According to Stillinger-Weber (force field), ordered CdTe0.75Se0.25 (space group Cm, No. 8) has an average volume per atom of 32.3 A^3/atom.

At the HISS+SOC level, a freestanding sheet of β-copper(I) iodide (space group P-3m1, No. 164) (2 layers) shows a calculated smallest valence-to-conduction band gap at the same k-point of 3.349 eV and a hole effective mass mh* harmonically averaged over directions of 0.389 mₑ. In experiments on bulk CuI (γ, cubic, F-43m), the band gap is 3.12 eV (direct, at low temperature).

According to PBEsol, Li on the Ag site (LiAg) in Ag2CuSbSe4 (space group I-42m, No. 121) (1 in 8) has a substitution energy E_sub of -1.76 eV.

According to PBEsol+DMFT, a (10-10)-oriented surface of iron (space group P6/mmm, No. 191) (7.8 Å film) has a max. long-lived d moment (PM state) of 1.934 μB and a largest unscreened (instantaneous) d-shell local moment of 2.449 μB.

According to r2SCAN, a neutral Ti-on-Al antisite defect (TiAl) in AlC2MoTi2 (space group P63mc, No. 186) (48-atom cell) has a DOS near EF (about ±0.4 eV) of 0.383 states/eV per atom.

According to r2SCAN, a (100)-oriented surface of Nb2Pd (space group Fmmm, No. 69) (5.4 Å film) has a surface energy σ of 2.37 J/m².

According to DD-RSH-CAM, a neutral Rb vacancy (site 3 of 3) in Rb3BiF6 (space group R3) (30-atom cell) has a calculated electronic gap between occupied and empty levels of 4.727 eV, a total spin magnetic moment of the cell of 1 μB and a maximum atom-resolved spin moment of 0.220 μB.

According to rVV10, a freestanding sheet of S2Se6Sn3Ti (space group Cm, No. 8) (1 layer) has a cleavage energy of 0.38 J/m².

According to HSE06, Mn on the Ti site (Mn_Ti) in AuTi2V (space group P42/mmc, No. 131) (1 in 16) (remark: doubtful: it includes the strain energy of another functional's geometry) has a substitution energy E_sub of -2.13 eV.

At the GAM level, Te substituting for Br in Cs2NiBrCl5 (space group I4mm) (1 in 4) shows a total spin magnetic moment of the cell of 3.003 μB and a maximum atom-resolved spin moment of 0.670 μB.

According to r2SCAN, a neutral In-on-Pd antisite defect (InPd) in InPd2Zn (space group P4/mmm, No. 123) (32-atom cell, from the pure elements) has an energy of formation of 1.58 eV.

According to PBEsol, a (100)-oriented surface of Ge2NiRuTi2 (space group Pmn21, No. 31) (5.7 Å film) (remark: doubtful: the cells may differ in a second way, such as a distortion that only some of them made, so their differences needn't come from the stated change) has a work function of 4.48 eV.

According to r²SCAN+D3(BJ), H4Hf4I4Se3Te (space group R3m, No. 160) has an average volume per atom of 21.2 A^3/atom.

According to r2SCAN, Au2InSb (space group Pmmn, No. 59) (remark: doubtful: it includes the strain energy of another functional's geometry) has an E_f of -0.16 eV per atom.

At the HSEsol level, a (110)-oriented surface of CN4Nb4Ta (space group I4mm, No. 107) (8.8 Å film) shows a DOS near EF (about ±0.2 eV) of 0.340 states/eV per atom.

At the PBEsol level, Cu8Rh (space group I4/mmm, No. 139) shows an E_f of 0.02 eV per atom.